According to PBEsol on HSE06 geometries, the germanium–hafnium complex (Ge_Si–Hf_Si) in alpha-quartz SiO2 (P3221, no. 154) (charge -1, spin 1/2, about C1 symmetry, nucleus: Si with 4 O at 1.59 to 1.64 Å, 3.08 Å from the atom with the most spin) (remark: a lower, rearranged state exists) has a net spin on the atom (in its Voronoi cell) of 0.010 electrons.
At the B3LYP-D4/C-PCM level, the second intermediate in the aqueous cleavage of the Si-C bond of SiF3-C(SiH3)3 (a cluster model of SiC or SiCO) by F⁻ (3 further explicit waters, etchant at 1 mol/L, associative path; at this point: adduct) shows a Si-C distance (bond to the leaving group) of 1.951 Å, a Si-O distance (new bond) of 1.997 Å and an angle between the new bond and the bond to the leaving group of 179 degrees.
At the r²SCAN level, an O atom (bonded to 1 Ga and 3 Zn; 3.45 Å from the defect) at interstitial H (charge -1; as a hydroxyl; nearest metals Zn at 2.5 Å, Ga at 2.7 Å, Zn at 2.7 Å, In at 2.9 Å and In at 2.9 Å) in amorphous In-Ga-Zn oxide (In:Ga:Zn = 2:1:3) (remark: such values missed their lab check; a learned potential made the glass; it may ionize in a larger cell; metals trap two of the electrons, and in HSE06 such forms are almost never as stable as charge +1; includes a lasting rearrangement of the glass) shows a quadrupole coupling C_Q of ¹⁷O of -2.66 MHz and a field-gradient asymmetry η of 0.45.
According to ωB97X-D3(BJ), gaseous MnCp(CO)(NCMe)⁺ (sextet, cation of: (acetonitrile)(carbonyl)(cyclopentadienyl)manganese) (remark: a ground state's spin is unsure) has a zero-point energy of 3.754 eV.
At the r2SCAN+rVV10 level, hexagonal La2O3(0001) dosed from the pristine state to 5.8 adsorbed HCl per nm² (periodic surface cell, 1.20 nm² in area) (remark: a rebuilt layer, which a real surface needn't reach; from a provisional projection) shows a mean ICOHP of the intact back bonds to La before the modification (surface O bonded to 1 H of the added atoms) of -2.67 eV and a mean ICOHP of the intact back bonds to La after the modification (surface O bonded to 1 H of the added atoms) of -1.92 eV.
According to r2SCAN+rVV10, perovskite BaTiO3 with 1 substitutional In_Ti and 1 interstitial H in 8 formula units (lowest-energy config. found, stress = 0, SG P1, pseudocubic a ≤ b ≤ c) (remark: not checked against measurements; the cell is polar, so this may be a frozen ferroelectric's response; includes local shifts around the defects) has an ionic polarization from formal charges of 17.7 μC/cm².
At the HSE level, Ni on Y's site in cubic Y2O3 (Ia-3) (on the Y site with 6 O neighbours at a mean 2.28 Å, net spin 1 μB at charge -2 and 0 μB at charge -3, in a metastable form at charge -3) (remark: it has rearranged away from the named sites; a lower electronic state was found; one charge would lose its carrier to a band; such energies were too low in their lab check) shows a vertical photoionization energy (electron release from charge -3) of 1.39 eV.
According to r2SCAN+rVV10, w-Zn0.67Mg0.33O with 8.33% Sc and 4.17% compensating vacancies on the cation sublattice (stress-free, Zn26Mg16Sc4O48 SQS supercell, one configuration, monodomain) (remark: functionals disagree widely) has a clamped-ion piezoelectric constant e33 of -0.32 C/m² and an internal-strain part of the piezoelectric constant e33 of 2.87 C/m².
At the PBE0-D3(BJ)//ωB97X-D3(BJ) level, the vapor-phase ligand metathesis of SnCl2 with SiF4 giving SnClF and SiClF3 (remark: not checked against measurements) shows a transition-state enthalpy at 298 K (relative to the separated reactants, singlet path, step 1 of 2) of 51.2 kJ/mol.
According to r²SCAN, the lanthanum–copper complex (La_Hf–Cu_i) in monoclinic HfO2 (P21/c, no. 14) (charge -2, atom: Hf with 7 O at 2.12 to 2.29 Å and 1 Cu at 2.58 Å, 2.6 Å from the defect) has a Bader charge of Hf (ground state) of 2.48 e and a change in the Bader charge of Hf (from the perfect crystal) of -0.18 e.
According to LAK with a full core hole on r2SCAN geometries, an O atom (neighbours Ga at 1.88 Å (which has 4 O), Zn at 1.96 Å (4 O), In at 2.09 Å (4 O)) in a-In–Ga–Zn–O with cation ratio In:Ga:Zn = 2:1:1 (melt-quench model no. 5, without defects, 1 eV smearing, energy calibration from the experimental ZnO peak position) (remark: such values missed their lab check; a learned potential made the glass) has an onset of the O K-edge absorption (where the cross-section reaches 0.25 Mb) of 531.65 eV, a centroid of the O K-edge absorption (over 528 to 548 eV) of 538.31 eV, a peak energy of the O K-edge absorption (1st of 2 peaks) of 534.8 eV and a peak energy of the O K-edge absorption (2nd of 2 peaks) of 536.5 eV.
According to HSE, the gold–tellurium complex (Au_Si–Te_Si) in Si (charge 0, spin 1/2, about Cs symmetry, nucleus: Te with 3 Si at 2.56 to 2.57 Å and 1 Au at 2.75 Å, part of the defect, 2.75 Å from the atom with the most spin) (remark: the isotropic part lacks core polarization; in a test radical the isotropic part was over 25% off the all-electron value) has a principal ¹²⁵Te hyperfine value (smallest in size) of 68.4 MHz, a principal ¹²⁵Te hyperfine value (middle in size) of 69.1 MHz and a principal ¹²⁵Te hyperfine value (largest in size) of 75.6 MHz.
According to r2SCAN-D4/SMD//B3LYP-D4, the reaction Si(OH)3-OAl(OH)2(H2O) + H2O (aqueous Si–O cleavage, Al silicate cluster model) (microsolvated by 3 additional waters, in pure water, associative channel) (remark: this method missed its lab check; includes the metal's uptake of water; the metal may hold too few waters; forms with a further bridge, which can be much lower, were left out) has a Gibbs energy of the product complex relative to the separated reactants (25 °C) of -11.7 kJ/mol.
At the GGA-PBEsol level, a single W adatom on Ta(110) with Ti in a quarter of its top layer (remark: the added element's arrangement is assumed) shows a distance to the nearest Ta atom (at its lowest site) of 2.47 Å, a height above the clean surface's outermost atom (at its lowest site) of 1.65 Å, a Bader charge (at its lowest site) of -0.65 e and a magnitude of its Hirshfeld spin moment (at its lowest site) of 0.00 μB.
According to r²SCAN, a vacancy of Ge next to interstitial H in alpha-quartz GeO2 (P3121) (charge -1, C1 symmetry, local vibrational mode: the 2nd highest of 5, a bend or wag of H across its bond to O) has a share of the mode's kinetic energy (on the defect's H) of 0.91, a share of the mode's kinetic energy (on an O 1.02 Å from the defect's H) of 0.07 and an angle of the motion from the c axis (for the defect's H) of 33 degrees.
According to rev-vdW-DF2, the band of the symmetric N-C stretch of CH3 bonded to N (2 modes per cell) at the reacting site after the step N-H* + HfCp(NMe2)3 → N-Hf(C5H5)(NMe2)2* + HNMe2 on β-Si3N4(0001) (NH2: 6.0 nm⁻², NH: 6.0 nm⁻²) (computational cell 1.5 nm² in area) (remark: such values missed their lab check in r2SCAN+rVV10; the product may have lower forms) has a harmonic wavenumber (intensity-weighted mean) of 944 cm-1.
At the r²SCAN level, P on In's site next to interstitial H in zinc-blende InP (F-43m) (charge +1, C3v symmetry, atom: the defect's H, with 1 P as neighbours) (remark: further local modes may be missing) shows an on-site force constant (stiffest axis, with all other atoms held) of 19.6 eV/Å², an on-site force constant (middle axis, with all other atoms held) of 2.02 eV/Å², an on-site force constant (softest axis, with all other atoms held) of 2.02 eV/Å² and a harmonic zero-point energy with H less that with D of 68 meV.
At the B3LYP-D4/C-PCM level, transition state 2 of the aqueous-phase Al(OH)2(H2O)-NH2 + HCl reaction (Al–N scission, cluster model of AlN) (3 further explicit waters, etchant at 1 mol/L, its parts already together, a path on which the metal first binds the new group; at this point: Al-N breaks) shows a Al-N distance (bond to the leaving group) of 3.049 Å and a magnitude of the imaginary frequency of 151 cm-1.
At the r2SCAN with HSE06 band edges level, a chromium-on-aluminum substitution (Cr_Al) in InAlP2 (P-4m2, no. 115) (remark: less sure for a partly filled d or f shell; a charge may not be stable; this method missed its lab check) shows a transition level above valence band (-1/-2) of 2.18 eV and a transition level below conduction band (-1/-2) of 0.09 eV.
According to r2SCAN on r2SCAN+rVV10 geometries, a Cl atom (in Cl3Ti; bonded to Ti; one of 2 alike) of reacted TiCl4 (split into Cl3Ti (on In and O) and Cl (on In)) on bare bixbyite In2O3(111) (coverage 0.56 per nm²) (remark: other products may be lower) has a Bader charge of Cl (ground state) of -0.56 e, a Bader charge of Cl (with the core hole, counting its charge) of 0.07 e, an adsorbate's gain of Bader electrons with the core hole (which overstates the charge transfer) of 0.29 and a range of the initial-state Cl 2p3/2 shifts over the like atoms (highest less lowest) of 0.22 eV.
According to DD-PBE0 on HSE06 geometries, a manganese-on-boron substitution (Mn_B) in cubic BN (charge +2, spin 1, about Td symmetry, nucleus: Mn with 4 N at 1.73 Å, part of the defect and with the most spin) (remark: transition-metal guests' couplings missed their lab check; the orbital term is left out, and may be large) has an isotropic ⁵⁵Mn hyperfine coupling a of -50.5 MHz and an axial ⁵⁵Mn hyperfine coupling b (A∥ = a + 2b) of 0.00 MHz.
According to r²SCAN, GaAlAs2 (P-4m2) with O on 1.56% of the As sites (3.4×10²⁰ cm⁻³) (ordered alloy, periodic array of neutral dopants, at the undoped r2SCAN lattice, site symmetry mm2, no spin-orbit coupling) (remark: not checked against measurements; another form is close in energy, and other methods may prefer it) has a band velocity relative to the undoped band's (corrected for the array's band folding, conduction band, at the level that one electron per dopant would reach) of 0.97, a spectral weight kept by the unfolded band (conduction band, at the level that one electron per dopant would reach) of 85 %, a share of the band on O (conduction band, at the level that one electron per dopant would reach) of 0.5 % and a share of the band on the replaced atom before doping (conduction band, at the level that one electron per dopant would reach) of 0.6 %.
According to HSE, interstitial H in amorphous In-Ga-Zn oxide (In:Ga:Zn = 4:1:1) (174-atom sample no. 5, Fermi level at the conduction band minimum, against ½H2) (remark: a learned potential made the glass; not checked against measurements; includes a lasting rearrangement of the glass) has a formation energy at the most stable site (charge -1, as a hydroxyl beside two trapped electrons) of 0.37 eV.
At the r2SCAN+rVV10 level, a neutral In atom on Si's site in hydrogen-terminated Si(001)-2×1 surface with an in-plane strain of −3.0% (simulation box cross-sectional area: 2.22 nm2) (remark: its k-points omit Γ, so the gap may be too wide) shows a theoretical gap of the thin slab with its surface states (with In in the sixth atomic layer) of 0.11 eV and a theoretical gap of the thin slab with its surface states (with In in the ninth atomic layer) of 0.12 eV.
According to HSE, an iridium-on-molybdenum substitution (Ir_Mo) in hexagonal MoTe2 (remark: spin-orbit coupling matters here, and is left out; less sure for a partly filled d or f shell) has a transition level above valence band (+1/0) of 0.35 eV, a transition level below conduction band (+1/0) of 0.86 eV, a transition level above valence band (0/-1) of 0.82 eV and a transition level below conduction band (0/-1) of 0.39 eV.
According to r2SCAN+rVV10//rev-vdW-DF2, the surface reaction CH2NH_ads → CH2_ads + NH_ads at the Al/Ru-terminated (110) surface of RuAl (remark: the same calculation in rev-vdW-DF2 missed its lab check; the slab's lower magnetic state isn't used) has an activation barrier from the adsorbed reactant of 1.15 eV and an energy of the transition state relative to the gas-phase reactant of -1.03 eV.
According to r2SCAN with half a core hole, the O atom (of those within 4 Å) whose 1s level changes most at an O vacancy (charge +2) in a-In–Ga–Zn–O with cation ratio In:Ga:Zn = 1:2:1 (remark: such values missed their lab check; a learned potential made the glass; some sites aren't minima in HSE06; some sites include a lasting rearrangement of the glass) has a shift of the onset of the O K-edge absorption (relative to the same atom without the defect, mean over the 6 sites where it's bonded to 2 Ga and 1 Zn) of -0.25 eV, a shift of the onset of the O K-edge absorption (relative to the same atom without the defect, mean over the 3 sites where it's bonded to 2 Ga and 2 Zn) of -0.23 eV, a shift of the onset of the O K-edge absorption (relative to the same atom without the defect, mean over the 3 sites where it's bonded to 3 Ga) of -0.08 eV, a shift of the onset of the O K-edge absorption (relative to the same atom without the defect, mean over the 3 sites where it's bonded to 2 In and 1 Ga) of -0.26 eV, a shift of the onset of the O K-edge absorption (relative to the same atom without the defect, mean over the 3 sites where it's bonded to 1 In and 2 Ga) of -0.08 eV and a shift of the onset of the O K-edge absorption (relative to the same atom without the defect, mean over the 4 sites where it's bonded to 1 In, 2 Ga and 1 Zn) of -0.16 eV.
According to r2SCAN+rVV10, the reaction Si-O + NH3 → Si-NH2 + H-O of one molecule with one Si-O bond in La2Si2O7 in the amorphous state (scission of one typical 1.71 Å bond, first shell of attacked Si: 4 O, of departing O: 2 Si + 1 La, O-centered angles involving this bond 88° and 127°) (remark: a learned potential made the glass; the highest of 2 saddles; a higher saddle may lie on the way) has a theoretical gap of the cell at Γ (at the transition state) of 4.64 eV.
According to GGA-PBEsol, the solute Si on the (111) surface of Al (Fm-3m, no. 225) (with respect to substitutional Si on a mid-terrace top-layer Al site, unreconstructed stepped (332) surface with 13.1 Å wide terraces separated by close-packed, {111}-microfaceted B steps, one Si every 8.5 Å along the step direction) (remark: not checked against measurements; sensitive to the k-mesh) has a site energy (in place of a step-edge Al atom) of -0.07 eV, a site energy (in place of a top-layer Al atom at the step's foot) of 0.09 eV, a site energy (attached to the step as an adatom, with the extra Al atom at the bulk's energy) of -0.25 eV and a site energy (as an adatom on the terrace, with the extra Al atom at the bulk's energy) of 0.47 eV.
At the transition-state theory on rev-vdW-DF2//r2SCAN+rVV10 level, the reaction NH2(g) + H* → NH3(g) (abstraction by a radical) at a surface N atom on H-covered AlN(000-1) (H on three top atoms in four, 1.00 nm² cell) (remark: r2SCAN+rVV10 missed its lab check on barriers; the barrier may be largely the molecule's release from another site) shows a log10 of the rate of crossing the barrier in s⁻¹ (from the gas at 1 Torr, per free site, 1100 °C) of 4.5, a log10 of the rate of crossing the barrier in s⁻¹ (from the gas at 1 Torr, per free site, 1350 °C) of 4.5 and a log10 of the rate of crossing the barrier in s⁻¹ (from the gas at 1 Torr, per free site, 1600 °C) of 4.5.
According to LAK on r2SCAN geometries, an In atom (with a share of the trapped electrons; neighbours O at 2.13, 2.27, 2.31, 2.46 and 2.53 Å; nearest metal Ga at 2.64 Å; 1.68 Å from the defect) at an O vacancy (charge 0; the missing O was bonded to 2 In and 1 Ga; nearest metals Ga at 1.6 Å, In at 1.7 Å, In at 2.7 Å, In at 2.9 Å and Ga at 3.4 Å) in a-InGaO (In:Ga = 1:2) (remark: such values missed their lab check, which had only other elements; a learned potential made the glass) has a quadrupole coupling C_Q of ¹¹⁵In of -392 MHz and a field-gradient asymmetry η of 0.53.
According to HSE06 on r2SCAN+rVV10 geometries, γ-InSe (R3m) with Cl on 6.25% of the Se sites (1.1×10²¹ cm⁻³) (bulk layered crystal, periodic array of neutral dopants, site beside 3 In (in its layer's upper half, along z), at the undoped r2SCAN+rVV10 lattice, no spin-orbit coupling) (remark: this method missed its lab check) has an optical effective mass along c (undoped host with as many electrons in rigid bands) of 0.408 m_e and an optical effective mass perpendicular to c (undoped host with as many electrons in rigid bands) of 0.379 m_e.